| Crystal | Method | Work of separation per unit area [J/m^2] |
|---|---|---|
| TiC on 1.9 nm HfO2 and 0.7 nm SiO2, cap plane with 1 Ti, oxygen plane with 3 N, contact plane with 4 Al | PBEsol rigid separation | 6.02 |